Computed values

crystal	space group	system	theory	remark	result
OH⁻-mediated Si–O bond scission in the SiO2 model cluster Si(OSiH3)(OH)2-OSiH3 in water	-	A-type (associative) path, +1 explicit H2O, 1 M etchant	ωB97M-V/SMD//B3LYP-D4	this method missed its lab check; with so few waters the barrier may be far off	maximum Gibbs energy rise from the reactants or any minimum to a later transition state at 25 °C 51.6 kJ mol⁻¹; log10(k_Eyring/s⁻¹) per bond at 25 °C with 1 mol/L etchant 3.8; decimal logarithm of the second-order Eyring rate coefficient per bond in dm³ mol⁻¹ s⁻¹ at 25 °C and infinite dilution 9.3
monoclinic HfO2	P21/c	Sc on Hf's site next to Sc on Hf's site, charge -1, spin 1/2, about C1 symmetry, nucleus: O with 2 Hf at 2.02 to 2.11 Å and 1 Sc at 2.06 Å, 2.77 Å from the atom with the most spin	PBEsol on HSE06 geometries	this charge is never the stable one	isotropic ¹⁷O HFCC -5.16 MHz; ¹⁷O anisotropic hfi parameter (A∥ − a)/2 -9.33 MHz; oxygen-17 quadrupole coupling constant (QCC) 0.91 MHz; Voronoi spin population of the atom 0.060 electrons
amorphous In-Ga-Zn oxide (In:Ga:Zn = 3:1:2)	-	In atom (bonded to 6 O; to 5 O without the defect; 3.98 Å from the defect) at an O vacancy holding two H (charge +2; as one H on metal and a hydroxyl; the missing O was bonded to 4 In; nearest metals In at 2.1 Å, In at 2.3 Å, In at 2.3 Å, In at 2.6 Å and Ga at 3.5 Å)	r²SCAN	such values missed their lab check, which had only other elements; a learned potential made the glass	¹¹⁵In NQCC (C_Q) 127 MHz; quadrupolar asymmetry parameter ηQ 0.38
wurtzite AlN	P63mc	Y on Al's site next to a vacancy of N, charge +1, atom: Y with 4 N at 2.15 to 2.85 Å, part of the defect	PBEsol ΔSCF on r²SCAN geometries	such values missed their lab check, which had only other elements	Y 3d BE shift referenced to the yttrium-on-aluminum defect with charge 0 0.86 eV
wurtzite GaN	-	boron–fluorine defect pair (B_Ga–F_N), charge +1, spin 1/2, about C1 symmetry, nucleus: N with 4 Ga at 1.93 to 1.96 Å, 1.96 Å from the atom with the most spin	r²SCAN on HSE06 geometries	this charge is never the stable one; in a test radical the isotropic part was over 25% off the all-electron value	¹⁴N isotropic hyperfine coupling constant 41.4 MHz; dipolar hyperfine coupling T of ¹⁴N (A∥ = A_iso + 2T) 3.21 MHz
reaction Al(C2H5)* + H* → Al* + C2H6* on Al-terminated D023-ZrAl3(110)	-	-	harmonic transition-state theory on r²SCAN+rVV10//rev-vdW-DF2	the same calculation in rev-vdW-DF2 missed its lab check on barriers	log10 of the forward rate coefficient in s⁻¹ per surface site at 200 °C, for unit coverages of the reactants -7.2; log10 of the forward rate coefficient in s⁻¹ per surface site at 300 °C, for unit coverages of the reactants -3.6; log10 of the forward rate coefficient in s⁻¹ per surface site at 400 °C, for unit coverages of the reactants -1.1; log10 of the reverse rate coefficient in s⁻¹ per surface site at 300 °C, for unit coverages of the reacting species -4.0
amorphous indium gallium oxide with an atomic In:Ga ratio of 3:1	-	Ga atom (bonded to 4 O; 3.43 Å from the defect) at an O vacancy (charge +2; the missing O was bonded to 2 In and 1 Ga; nearest metals Ga at 2.0 Å, In at 2.5 Å, In at 3.0 Å, In at 3.2 Å and Ga at 3.4 Å)	r²SCAN	such values missed their lab check; a learned potential made the glass; includes a lasting rearrangement of the glass	nuclear quadrupole coupling constant C_Q of ⁷¹Ga 19.7 MHz; quadrupolar asymmetry parameter ηQ 0.22
cubic La2O3	-	silicon dopant on an oxygen site	DD-RSH-CAM	an unsure finite-size correction	photoluminescence linewidth at 300 K for recombination of a valence-band hole with the defect in charge state +5 0.52 eV
hydroxyl-terminated α-Al2O3(0001), 15.3 bridging OH per nm²	-	reaction (O)2AlEt* + H2O → (O)2Al(OH)* + C2H6 (co-reactant's ligand exchange; following O-H* + AlEt3 → O-AlEt2* + C2H6 and then O-H* + O-AlEt2* → (O)2AlEt* + C2H6; the grafted Al is bonded to two O and one OH of the surface), cell cross-section 1.37 nm² parallel to the surface	HSE06-D3(BJ)//r²SCAN+rVV10	r2SCAN+rVV10 missed its lab check on barriers	activation barrier relative to the adsorbed state 1.08 eV; transition-state energy relative to the separated reactants 0.45 eV; reverse reaction barrier relative to the adsorbed product state 2.19 eV
low quartz (SiO2)	-	aluminum–hafnium defect pair (Al_Si–Hf_Si), charge 0, spin 1/2, about C1 symmetry, nucleus: Al with 4 O at 1.68 to 1.79 Å, part of the defect, 1.79 Å from the atom with the most spin	r²SCAN on HSE06 geometries	HSE06, which gave the structure, may spread the hole too far	²⁷Al CQ 13.7 MHz; Voronoi spin population of the atom -0.012 electrons
layered hexagonal phase of Al0.75Sc0.25N containing magnesium at 4.17% and silicon at 4.17% of the cation sites, constrained to stay flat	-	zero external stress, random alloy modelled by one Al32Sc12Si2Mg2N48 SQS	HSE06 on r²SCAN+rVV10 geometries	not checked against measurements	energy difference from the wurtzite phase, E − E_wurtzite 114.2 meV per formula unit
reaction Rh(C2H4)2(Cp)* → Rh(cyclo[CCHCHCHCH])(C2H4)2* + H* on Rh(211) precovered with 1.7 (Cp) per nm²	-	1.78 nm² of surface per periodic cell	RPBE//rev-vdW-DF2	the layer rearranges into a higher form than its reference, and a lower one may exist; an adsorbate's ring lies on the surface, and has nearly left its metal; an adsorbed state may be short-lived; the search may have missed a lower arrangement of the layer; the reactant is unbound in this method, so this means little	Ea from the adsorbed reactant 0.91 eV
an antiparallel bilayer of GaSe-type InS on ZrSe2 in AbC AccA stacking	-	sites lettered from the bottom, anions in capitals, strained to a common lattice	optB86b-vdW	not checked against measurements; sensitive to the choice of valence shells	spacing of the atomic planes bounding the van der Waals gap 3.000 Å
hydrogen-passivated Si(100)-2×1 surface with one H bonded to each dimer Si atom	-	reaction Si-H* + Sn(iPr)(NMe2)3 → Si-Sn(iPr)(NMe2)2* + HNMe2 (ligand exchange on a hydrogen-ended surface), calculated in a cell of 1.18 square nanometers	HSE06-D3(BJ)//r²SCAN+rVV10 with a ωB97M-V cluster correction	not checked against measurements	initial-state adsorption energy ΔE_ads (negative if energetically favourable) -0.75 eV; reaction energy from separated reactants to separated products -0.96 eV; reaction energy from isolated reactants to adsorbed products (before desorption) -0.51 eV
TiO2 (α-PbO2 prototype, 16 f.u.) with 1 Y-for-Ti and 1 V-for-Ti substitutions	-	minimum-energy configuration among those examined, symmetry P1, at zero applied stress	HSE06 on r²SCAN+rVV10 geometries	not checked against measurements; the α-PbO2-type cell's phonons weren't tested	computed electronic band gap 3.72 eV
SiO2 on Si0.75Ge0.25(001) pseudomorphic to Si	-	Si atom (bonded to 1 H at 1.70 Å, 3 Si at 2.32 to 2.33 Å and 1 Ge at 2.56 Å; bonded to the added H; 7.7 Å into the Si0.75Ge0.25 from the interface) at interstitial H (charge -1; 8.7 Å into the Si0.75Ge0.25 from the interface) in a stack	HSE06 ΔSCF	atoms' shifts narrowly missed their lab check; one small model of the interface; the alloy is an ordered stand-in; the frozen core made Si's shifts 12% too large in test molecules	ΔBE(Si 2p) vs. the interior average of defect-free Si0.75Ge0.25 -0.49 eV